Simulation summary

Formula  Symmetry  Method  ΔHf [eV/atom]
CeNi₂Al₃  P6/mmm  LAK  -0.59